{"compound": "Zr4SiC2", "space_group": "Cmcm", "method": "DFT (r2SCAN)", "ρ [g/cm3]": 6.11, "E_hull (compound itself excluded from the hull) [meV per atom]": 58, "cohesive energy (E_coh) [eV/atom]": 6.98, "density of states at the Fermi energy [per eV per atom]": 0.44}
{"compound": "delafossite YCuO2", "space_group": "R-3m", "method": "DFT (r2SCAN)", "ρ [g/cm3]": 5.00, "E_hull (compound itself excluded from the hull) [meV per atom]": 21, "cohesive energy (E_coh) [eV/atom]": 6.02}